r2SCAN predicts that RbLiSO4 in F-43m, no. 216 has an electron effective mass m* of 0.61 m_e. PBEsol gives MgCN2 in I-42d, no. 122 a mean atomic volume of 13.8 A^3/atom. PET-OMAD-S (machine-learned potential) predicts that CaIn4Sb2 in R-3m, no. 166 has a wavenumber of the lowest-lying optical phonon at the Brillouin zone centre (negative if imaginary) of 28.13 cm^-1. rVV10 gives PtPdSe4 in C2/m, no. 12 (-0.75% biaxial strain in the (100) plane) a wavenumber of the lowest-lying optical phonon at the Brillouin zone centre (negative if imaginary) of 82.75 cm^-1. PBEsol+D3(BJ) predicts that ordered Ga0.25Al0.75As0.25Sb0.75 in P3m1, no. 156 (-1.2% uniaxial strain along [0001]) has a strain energy of 1.336 meV atom⁻¹ and a tension-positive uniaxial stress of -1.343 GPa. r2SCAN gives PtAu in P4/mmm (1 + 1 superlattice) a mean atomic volume of 16.3 A^3/atom. HISS+SOC predicts that NiSe2 in P-3m1 (+2.4% biaxial strain in the (0001) plane, other dimensions held) has a DOS within ~0.2 eV of EF of 0.358 states/eV per atom and an average Fermi velocity of 4.824 10⁵ m/s. r2SCAN predicts that MgTe in F-43m, no. 216 has a Voigt-Reuss-Hill Poisson ratio ν_VRH of 0.338, a longitudinal wave velocity of the polycrystalline aggregate of 3.878 km s⁻¹, a vt (polycrystal) of 1.919 km s⁻¹ and a Debye temperature from elastic constants of 198.5 K.